DFT results

compound & space group & functional & average volume per atom [Å³/atom] \\
\hline
KNaCaSiS$_{4}$ & Cc & HSE06 hybrid DFT & 23.4 \\
HfZr$_{2}$Ta$_{2}$O$_{11}$ & C2 & r2SCAN meta-GGA & 14.1 \\
In$_{2}$Al$_{3}$BiSb$_{4}$ & R3m & HSE06+D3 & 30.6 \\
Li$_{2}$GeSe$_{3}$ & Cmc2$_{1}$ & r2SCAN+rVV10 & 23.2 \\
Ca2Zr7O16 & P-1 & r2SCAN meta-GGA & 12.2 \\
V2BeB5 & Cm & r2SCAN meta-GGA & 8.0 \\
Cu2Al3Se & R-3m & r2SCAN meta-GGA & 17.1 \\
Pt5AlTe2 & I4/mmm & r2SCAN+D4 & 19.4 \\